Computed values

triclinic C14H13F2N3O2S (space group No. 2) by r2SCAN+rVV10 → electron mass (at 11° from [11−1]) 1.4 m_e, electron mass (at 23° from b) 5.8 m_e, electron mass (at 17° from [101]) 18 m_e